[r2SCAN meta-GGA] bixbyite diindium trioxide, nitrogen–silicon complex (N_O–Si_In), C1-symmetric defect with net charge 0 (remark: the structure may be metastable in r2SCAN): bond length r(N–Si) in the defect centre = 1.723 Å, average Si–O bond length over 3 bonds to the defect Si = 1.714 Å, total spin magnetic moment = 0 μ_B
[r2SCAN+rVV10] beta-Si3N4 (10-10) (clean surface), surface N atom (bonded to 2 Si, and to Al of the adsorbate; level with the adsorbate-free surface's top heavy atom; one of 2 alike) beside reacted AlMe2Cl (split into CH3Al (on N), CH3 (on Si) and Cl (on Si)), adsorbed at an areal density of 0.76/nm² (remark: other products may be lower): r(N-Si) = 1.69 Å, surface–adsorbate N–Al bond length = 1.84 Å
[PBEsol at r2SCAN's lattice] quartz (silicon(IV) oxide) (P3_221, trigonal), gallium–nitrogen complex (Ga_Si–N_O), C1-symmetric defect with net charge -1: bond length r(N–Si) in the defect centre = 1.696 Å